First-principles data

band alignment (HSE06, as a correction to r²SCAN+rVV10) gives CsGdHgTe₃(100) (Cmcm) (atoms: as cut, against: InP) (remark: a learned potential puts a cut that couldn't be used 0.06 J/m² lower) a barrier for electrons from InP by HSE06 of 1.31 eV, a barrier for holes from InP by HSE06 of -1.00 eV and a limiting barrier from InP by HSE06 of -1.00 eV.
the study of doping limits (r²SCAN, against HSE06's band edges) gives ordered Cd₀.₂Zn₀.₈S (P3m1) a n-type doping limit below the conduction-band bottom of 0.16 eV, a p-type doping limit above the valence-band top of -0.29 eV and a higher doping limit of 0.16 eV.
an optimally tuned hybrid with spin-orbit coupling gives Sr₂CdP₂ (Cmc2₁) a calculated band gap of 1.77 eV.
r2SCAN gives BiGa₂S₄ (P4/nnc) a static permittivity that screens a point charge of 14.1.
r2SCAN predicts that Ca3Ga2Si2 (Immm) has a net moment of 0.00 μB per atom.
r²SCAN+rVV10 gives BaSrZrSnO₆ (F-43m) a bulk modulus of 169 GPa.
r²SCAN+rVV10 predicts that NaCaAs(101) (P4/nmm) has a surface energy of 0.43 J/m².
r2SCAN gives BaMg₂Ga₂N₄(110) (P4/m) an ionization potential of 2.28 eV.
r2SCAN gives YAlTeO6 (P312) an energy of formation of -2.60 eV per atom.
r²SCAN+rVV10 gives the (22-1) surface of HgXe7I8F56 (C2/m) a surface energy of 0.21 J/m².
r2SCAN gives La₄Ge₅Si₂ (P2/m) a net moment of 0.00 μB per atom.
r2SCAN predicts that Siᵢ in orthorhombic Ru₂Ge₃ has a volume that one added Si atom takes up of 13.5 Å³ and a change of the cell's net moment with one Si atom added of 0.00 μB.
r²SCAN+rVV10 predicts that Hg₈Cd₃WTe₁₂ (P1) has a volume of 34.7 Å³ per atom.
r²SCAN+rVV10 gives CuBe₂GaSe₄ (I-42m) an energy of formation of -0.73 eV per atom.
r2SCAN gives SrCu₄Ga₂ (I4/mcm) a shear modulus of 34 GPa and a Young's modulus of 92 GPa.
HSE06 gives Cu₃GeP₇ (P2₁/m) a calculated band gap of 0.67 eV.